First-principles data

SnNi₄U in F4̄3m was studied in r2SCAN meta-GGA, where its electronic density of states near the Fermi level (within about 0.4 eV) equals 0.980 states/eV per atom, its electron spin polarization in an energy window around E_F equals 66.58 % and its largest atomic spin magnetic moment equals 1.710 Bohr magnetons. Within r2SCAN meta-GGA, a neutral vacant tin site (Va_Sn) in SnSc₃O in Pm3̄m (35-atom host supercell) is found to have an electronic density of states near the Fermi level (within about 0.4 eV) of 0.817 states/eV per atom. A neutral calcium antisite on the palladium site (Ca_Pd) (5-fold site) in Ga₄Pd₃PtCa₂ in P4̄m2 (30-atom host supercell) was studied in r2SCAN meta-GGA, where its electronic density of states near the Fermi level (within about 0.4 eV) equals 0.411 states/eV per atom. GaCoFeRu in F4̄3m was studied in r2SCAN+SOC, where its electronic density of states near the Fermi level (within about 0.4 eV) equals 0.593 states/eV per atom, its largest atomic spin magnetic moment equals 3.024 Bohr magnetons and its largest absolute orbital contribution to an atom's magnetic moment equals 0.055 Bohr magnetons. A neutral vacant antimony site (Va_Sb) in full-Heusler Ni₂MnSb (32-atom host supercell) was studied in r2SCAN meta-GGA, where its electronic density of states near the Fermi level (within about 0.4 eV) equals 0.519 states/eV per atom, its electron spin polarization in an energy window around E_F equals -16.70 % and its largest atomic spin magnetic moment equals 4.005 Bohr magnetons. Within rSCAN, AgCsF₃ in I4/mcm is found to have an electronic density of states near the Fermi level (within about 0.4 eV) of 0.258 states/eV per atom. Ga₃PdSc₂ in P6₃/mmc was studied in GAM, where its electronic density of states near the Fermi level (within about 0.4 eV) equals 0.776 states/eV per atom. AlRuTi₄N₂ in P6̄m2 was studied in r2SCAN+SOC, where its electronic density of states near the Fermi level (within about 0.4 eV) equals 0.521 states/eV per atom. A neutral vacant selenium site (Va_Se) (site 1 of 3) in SnSc₆Se₅ in C2/m (36-atom host supercell) was studied in r2SCAN+D3(BJ), where its electronic density of states near the Fermi level (within about 0.4 eV) equals 0.534 states/eV per atom. Within GGA-PBEsol, cobalt-site rhodium (Rh_Co) (site 2 of 3) in Co₃FeY₂Si₄ in P4̄m2 (substitution level 1/12) is found to have an electronic density of states near the Fermi level (within about 0.4 eV) of 0.578 states/eV per atom. Within r2SCAN meta-GGA, a neutral vacant scandium site (Va_Sc) (site 1 of 2) in SnSc₄C₂Sb in P6̄m2 (32-atom host supercell) is found to have an electronic density of states near the Fermi level (within about 0.4 eV) of 0.329 states/eV per atom. Within r2SCAN+D3(BJ)-ATM+SOC, Y₈Te in P6̄2m is found to have an electronic density of states near the Fermi level (within about 0.4 eV) of 1.128 states/eV per atom. Within GGA-PBEsol, germanium-site arsenic (As_Ge) (site 1 of 7) in Ge₇Si₆C₃ in R3m (4.76% As substitution) is found to have an electronic density of states near the Fermi level (within about 0.4 eV) of 0.185 states/eV per atom. A neutral vacant vanadium site (Va_V) in VHf₂S₄Se₂ in P3̄m1 (36-atom host supercell) was studied in r2SCAN+D3(BJ), where its electronic density of states near the Fermi level (within about 0.4 eV) equals 0.254 states/eV per atom, its electron spin polarization in an energy window around E_F equals -46.03 %, its total spin moment m_s of the cell equals 0.251 Bohr magnetons and its largest atomic spin magnetic moment equals 0.961 Bohr magnetons. A neutral Te vacancy (site 1 of 6) in HfZrTiTe6 in P3m1 (36-atom cell) was studied in optB88-vdW, where its electronic density of states near the Fermi level (within about 0.4 eV) equals 0.478 states/eV per atom. Within r2SCAN+D3(BJ), a neutral magnesium antisite on the yttrium site (Mg_Y) (site 1 of 2) in Y₈MgS₄ in C2/m (26-atom host supercell) is found to have an electronic density of states near the Fermi level (within about 0.4 eV) of 0.678 states/eV per atom. Within GGA-PBEsol, palladium-site copper (Cu_Pd) (11-fold site) in Pd₂P in P31m (substitution level 1/18) is found to have an electronic density of states near the Fermi level (within about 0.4 eV) of 0.514 states/eV per atom. Within r2SCAN meta-GGA, Ga₅RuHf in P4/mmm is found to have an electronic density of states near the Fermi level (within about 0.4 eV) of 0.334 states/eV per atom. A neutral vacant cerium site (Va_Ce) in Ru₂CeP₂ in I4/mmm (25-atom host supercell) was studied in GGA-PBEsol, where its electronic density of states near the Fermi level (within about 0.4 eV) equals 1.379 states/eV per atom, its electron spin polarization in an energy window around E_F equals 11.75 %, its total spin moment m_s of the cell equals 0.675 Bohr magnetons and its largest atomic spin magnetic moment equals 0.155 Bohr magnetons. Sc4ZrPd5 in P4/mmm was studied in r2SCAN+SOC, where its electronic density of states near the Fermi level (within about 0.4 eV) equals 0.733 states/eV per atom. Copper-site manganese (Mn_Cu) in Cu₂Pd₅Sb in Fmmm (substitution level 1/8) was studied in r2SCAN meta-GGA, where its electronic density of states near the Fermi level (within about 0.4 eV) equals 0.445 states/eV per atom, its electron spin polarization in an energy window around E_F equals 1.52 %, its total spin moment m_s of the cell equals 4.843 Bohr magnetons and its largest atomic spin magnetic moment equals 4.234 Bohr magnetons. Within HSE06 hybrid DFT, a neutral vacant gold site (Va_Au) in Ga₂Au₃Ba in P6/mmm (36-atom host supercell) is found to have an electronic density of states near the Fermi level (within about 0.4 eV) of 0.403 states/eV per atom. Niobium-site tungsten (W_Nb) in cubic NbBaO₃ (substitution level 1/7) was studied in r2SCAN+SOC, where its electronic density of states near the Fermi level (within about 0.4 eV) equals 0.262 states/eV per atom. Co substituting for Ni in ZrIr2Ni in P4/mmm (1 in 8) was studied in GGA-PBEsol, where its electronic density of states near the Fermi level (within about 0.4 eV) equals 0.773 states/eV per atom. A neutral aluminum antisite on the palladium site (Al_Pd) (next to 4 Pd and 8 Pt) in AlPd₃Pt₄ in I4/mmm (32-atom host supercell) was studied in GGA-PBEsol, where its electronic density of states near the Fermi level (within about 0.4 eV) equals 0.836 states/eV per atom. Within HSE06 hybrid DFT, nitrogen-site oxygen (O_N) in GaInNSb in Pmn2₁ (substitution level 1/8) is found to have an electronic density of states near the Fermi level (within about 0.4 eV) of 0.158 states/eV per atom. Within r2SCAN meta-GGA, a neutral Te vacancy in TiTe in P4/nmm (32-atom cell) is found to have an electronic density of states near the Fermi level (within about 0.4 eV) of 0.713 states/eV per atom. Pt2AgGa in P4/mmm was studied in SG4, where its electronic density of states near the Fermi level (within about 0.4 eV) equals 0.262 states/eV per atom. Within GFN1-xTB (tight binding), silicon-site lead (Pb_Si) (site 1 of 8) in GeSi₈C in R3m (substitution level 1/32) is found to have an electronic density of states near the Fermi level (within about 0.4 eV) of 0.189 states/eV per atom. Pb substituting for In (11-fold site) in ZrPtIn5 in P4/mmm (1 in 20) was studied in r2SCAN meta-GGA, where its electronic density of states near the Fermi level (within about 0.4 eV) equals 0.434 states/eV per atom. Within GGA-PBEsol, AgGeSiP₃ in P1 is found to have an electronic density of states near the Fermi level (within about 0.4 eV) of 0.148 states/eV per atom, a G_H of 35.61 GPa, an aggregate Young's modulus Y (VRH) of 93.91 GPa, a Poisson's ratio ν_H in the Hill approximation of 0.319, an isotropic aggregate V_P of 5.639 km s⁻¹ and a polycrystalline shear wave velocity of 2.910 km s⁻¹. Within r2SCAN+D3(BJ)+SOC, a neutral vacant silver site (Va_Ag) in Zn₃AgRh₂ in Cmmm (24-atom host supercell) is found to have an electronic density of states near the Fermi level (within about 0.4 eV) of 0.250 states/eV per atom.